Calculated properties

* antipolar orthorhombic (Pbca) Hf0.5Zr0.5O2 with Al on 12.5% of the cation sites and compensating vacancies on 3.12% of the O sites, clamped to the polar phase's (001) plane at +2% biaxial strain, in its own lowest orientation, one quasi-random Hf14Zr14Al4O62 cell: HSE06 on r²SCAN+rVV10 geometries (remark: not checked against measurements) energy relative to the monoclinic film 117.2 meV per formula unit